First-principles data

HfZrB2 (Amm2); DFT (r2SCAN); energy above competing phases 61 meV/atom
NNbS (Pmmn, #59); r2SCAN+D4; energy above competing phases 58 meV/atom
CsSb2Zn (P2_1/c, #14); DFT (r2SCAN); energy above competing phases 46 meV/atom
PaPtIn (F-43m); DFT (r2SCAN); energy above competing phases 48 meV/atom